First-principles data

Within DFT (r2SCAN), Be1 Ca1 O2 (P2<sub>1</sub>/c) is found to have a magnetic moment per atom of 0.00 μ_B/atom.
O6 Re1 Sc1 Sr2 (I4/m) was studied in DFT (r2SCAN), where its magnetic moment per atom equals 0.20 μ_B/atom.
Within DFT (PBE), BaInBi2 (Imm2) is found to have a magnetic moment per atom of 0.00 μ_B/atom.
Within r2SCAN+U, As1 Ca2 F5 Mn2 (I4mm) is found to have a magnetic moment per atom of 0.00 μ_B/atom.
Hg1 O2 Sr1 (R-3m) was studied in r2SCANh, where its magnetic moment per atom equals 0.00 μ_B/atom.
Within DFT (PBEsol), Hf3 La1 N5 (Cm) is found to have a magnetic moment per atom of 0.00 μ_B/atom.
Within DFT (r2SCAN), B2 C4 Th9 (P2/m) is found to have a magnetic moment per atom of 0.00 μ_B/atom.
Mg(SO<sub>3</sub>F)<sub>2</sub>·4H<sub>2</sub>O (C2/m) was studied in r2SCAN+rVV10, where its magnetic moment per atom equals 0.00 μ_B/atom.
Within DFT (r2SCAN), Li3 P2 Sc1 (P-3m1) is found to have a magnetic moment per atom of 0.00 μ_B/atom.
Within DFT (r2SCAN), Ag3 B1 S3 (R3c) is found to have a magnetic moment per atom of 0.00 μ_B/atom.
Cu2Be3Se4 (P-4m2) was studied in DFT (r2SCAN), where its magnetic moment per atom equals 0.00 μ_B/atom.
I2 Li2 Ni3 O12 (R-3) was studied in DFT (r2SCAN), where its magnetic moment per atom equals 0.00 μ_B/atom.
Within r2SCAN+rVV10, Cd1 Se4 Tl2 Zr1 (I-42m) is found to have a magnetic moment per atom of 0.00 μ_B/atom.
As1 Cl5 Mn4 (Imma) was studied in r2SCAN+U+rVV10, where its magnetic moment per atom equals 0.00 μ_B/atom.
Within r2SCAN+U+rVV10, B1 Cr2 F9 (P4<sub>1</sub>32) (remark: the magnetic order is undecided) is found to have a magnetic moment per atom of 0.50 μ_B/atom.
Gd2Ir6Be11 (R-3m) was studied in DFT (r2SCAN), where its magnetic moment per atom equals 0.74 μ_B/atom.
N2 Pa1 Th1 (R-3m) was studied in DFT (r2SCAN), where its magnetic moment per atom equals 0.00 μ_B/atom.
Ba3Fe4Ni2As6 (C2/m) was studied in DFT (r2SCAN), where its magnetic moment per atom equals 0.00 μ_B/atom.
Within r2SCAN+rVV10, Ge3 I5 Sb1 (P3m1) is found to have a magnetic moment per atom of 0.00 μ_B/atom.
Ge1 Mn6 Sn5 Y1 (P-6m2) was studied in DFT (r2SCAN), where its magnetic moment per atom equals 0.00 μ_B/atom.
Cl13 Cs1 Mo2 W2 (C2) was studied in r2SCAN+U+rVV10, where its magnetic moment per atom equals 0.00 μ_B/atom.
Cr1 O5 V2 (Cc) was studied in DFT (r2SCAN), where its magnetic moment per atom equals 0.75 μ_B/atom.
2H-tungsten sulfide selenide was studied in DFT (r2SCAN), where its magnetic moment per atom equals 0.00 μ_B/atom.
Ba1 Co1 Cu1 O5 Y1 (P4mm) was studied in r2SCAN+rVV10, where its magnetic moment per atom equals 0.00 μ_B/atom.
Within r2SCAN+U, Co1 F6 Li1 Mn1 (P4<sub>2</sub>nm) is found to have a magnetic moment per atom of 0.00 μ_B/atom.
F6 Fe1 Li1 Rb2 (P4/mmm) was studied in r2SCAN+U, where its magnetic moment per atom equals 0.00 μ_B/atom.
B3 Ge2 Ta4 (P6<sub>3</sub>/mcm) was studied in DFT (r2SCAN), where its magnetic moment per atom equals 0.00 μ_B/atom.
Ba1 K1 Nb2 Se6 (Cm) was studied in DFT-LDA, where its magnetic moment per atom equals 0.00 μ_B/atom.
Within optB86b-vdW, Bi1 Lu1 S2 Se1 (R3m) is found to have a magnetic moment per atom of 0.00 μ_B/atom.
Li1 Ni4 O5 (C2/m) was studied in r2SCAN+U, where its magnetic moment per atom equals 0.00 μ_B/atom.
Within DFT (PBE), hexagonal dirubidium hexafluoromanganate is found to have a magnetic moment per atom of 0.33 μ_B/atom.
N1 Pb1 Ti2 (P6<sub>3</sub>/mmc) was studied in DFT (r2SCAN), where its magnetic moment per atom equals 0.00 μ_B/atom.